Computed values

- oxygen vacancy in amorphous In–Ga–O (In:Ga = 1:5), model 2 (180 atoms/cell): HISS (remark: a learned potential made the glass; not checked against measurements) CTL (+2/0) depth from the CBM, most stable site at each charge 0.29 eV
- amorphous In-Ga-Zn oxide (In:Ga:Zn = 2:1:1), O atom (bonded to 2 In, 1 Ga and 1 Zn; 3.82 Å from the defect) at interstitial H (charge -1; as a hydroxyl; nearest metals Zn at 2.1 Å, Zn at 2.3 Å, Ga at 2.3 Å, In at 2.7 Å and In at 3.0 Å): r²SCAN (remark: not checked against measurements; a learned potential made the glass; it may ionize in a larger cell; metals trap two of the electrons, and in HSE06 such forms are almost never as stable as charge +1; without the cell's charged background, about 0.2 eV higher per unit of positive charge; with the core hole its sign may differ) initial-state O 1s binding energy relative to the average for oxygen in the defect-free film 0.15 eV, O 1s binding energy shift without final-state effects, relative to the same atom in the absence of the defect 0.44 eV
- a-SiCN:H (21 at.% H, Si₄₆N₃₂C₂₆H₂₈), one CH4 molecule, TS, bottleneck of a single cell, ring of 7 Si + 5 C + 2 N, center 1.33 Å from nearest unperturbed host atom, min. contact H–H 1.50 Å: r2SCAN+rVV10 (remark: the glass is a bond-switching model; bonds of the glass change; for the intact gas, which may also react with the glass) harmonic vibrational frequency of the guest's 13th highest mode with the glass atoms frozen 350 cm^-1, harmonic vibrational frequency of the guest's 14th highest mode with the glass atoms frozen 270 cm^-1
- amorphous In-Ga-Zn oxide (In:Ga:Zn = 1:3:6), H atom (of a hydroxyl; nearest O at 1.005 and 1.65 Å; its O has Ga at 1.86 Å (which has 4 O), Zn at 1.91 Å (4 O)) at interstitial H (charge +1; as a hydroxyl; nearest metals Zn at 2.4 Å, Ga at 2.5 Å, Zn at 2.6 Å, Zn at 2.8 Å and Zn at 2.9 Å): r²SCAN (remark: such values missed their lab check, which had only other elements; a learned potential made the glass) ²H quadrupole coupling constant C_Q 0.181 MHz, quadrupole asymmetry parameter η 0.11
- otherwise clean GaN(10-10), band of the antisymmetric Ga-N stretch of NH bonded to three Ga (mixed with the skeletal bend at NH bonded to three Ga; one mode per cell) at the reacting site before the step H* + H* → H2(g) (at two bonded surface atoms (Ga-H and N-H)), supercell cross-section 1.3 nm²: GGA-PBEsol (remark: not checked against measurements; less sure, as it couples to atoms that were held) IR band intensity per simulation cell (electric field along the surface normal) 0.1 km/mol
- SiC (P63mc), N on Si's site at the stacking fault (4,1) on (0001), 4H polytype, Zhdanov numbers counted towards the Si face, charge +1, relative to its cubic site in the bulk on the polar fault's lower-energy side: HSE06 on r2SCAN geometries (VASP) (remark: not checked against measurements; uncertain by about 0.005 eV from the potential step across the fault) site energy at 0.3 Å from the fault center toward the cation face (cubic stacking) 0.130 eV, relative energy of the site in a cubic-stacked layer 2.2 Å from the fault centre towards the anion-terminated face 0.057 eV, relative energy of the site in a cubic-stacked layer 4.7 Å from the fault centre towards the anion-terminated face -0.019 eV
- pristine tungsten (110) substrate, N atom (in C8H23N4Ti; bonded to 2 C and Ti) of reacted Ti(NMe2)4 (split into C8H23N4Ti (on W) and H (on W)), surface coverage 0.88 nm⁻²: r2SCAN ΔSCF on r2SCAN+rVV10 geometries (remark: not checked against measurements; other products may be lower) initial-state part of the N 1s shift (relative to N bonded to 2 C and Ti in gaseous Ti(NMe2)4, after adding the adsorbate-free surface's work function) 2.11 eV
- the gas-phase silylation SiF4 + SiH4 → SiH3SiF3 + HF: transition-state theory with Eckart tunneling on r2SCAN-D4//ωB97X-D3(BJ) (remark: not checked against measurements) log10 k_HPL at 100 °C (k in cm³/molecule/s) -49.9, log10 k_HPL at 200 °C (k in cm³/molecule/s) -42.0, log10 k_HPL at 300 °C (k in cm³/molecule/s) -36.7, log10 k_HPL at 400 °C (k in cm³/molecule/s) -33.0
- Ni–Cl bond cleavage in adsorbed NiCl, leaving Ni* and Cl*, on NiSi₂(111) with Si termination: harmonic transition-state theory on RPBE//rev-vdW-DF2 log10 kf(200 °C) in s⁻¹ 1.8, log10 kf(300 °C) in s⁻¹ 3.7, log10 kf(400 °C) in s⁻¹ 5.1, log₁₀(k_−1/s⁻¹), reverse step, per site with θ = 1 for each reacting adsorbate, T = 300 °C 1.6
- Rh (Fm-3m), solute Ni on the (111) surface, unreconstructed, with the B step (close-packed, with a triangular microfacet), on the vicinal (332) surface with terraces 12.3 Å wide, one Ni per 8.0 Å of step, with Ni as an adatom on the terrace, in an fcc hollow: GGA-PBEsol Ni magnetic moment 0.1 μB
- single Ru adatom on Ru(0001), with a full layer of H in fcc hollows: r2SCAN+rVV10 (remark: this method missed its lab check on barriers; the adatom is metastable, as it's lower once it enters or rearranges the surface; it has partly or wholly broken a bond of the surface; functionals disagree on its spin) ΔE_hop, easy direction 0.358 eV
- gas-phase reaction GeEt4 → GeEt3 + Et: CCSD(T)//PBE0-D3(BJ) bond dissociation enthalpy at 298 K 325.2 kJ mol⁻¹